{"formula": "Pt3Ir2CuAl6", "sg": "Cmmm", "xc": "vdW-DF-C09", "calculated band gap [eV]": 0.00}
{"formula": "InGaO3", "sg": "C2/c", "experimental value": "InGaO3 (β-Ga2O3 type, C2/m): band gap = 3.3 eV (approximate)", "xc": "hybrid DFT (HSE06)", "calculated band gap [eV]": 3.22}
{"formula": "Ag4CuAuNb2Te8", "sg": "I-4m2", "case": "3 GPa", "xc": "hybrid DFT (HSE06)", "calculated band gap [eV]": 1.60}
{"formula": "PtPdCdIn", "sg": "Pmmm", "xc": "DFT (PBEsol)", "calculated band gap [eV]": 0.00}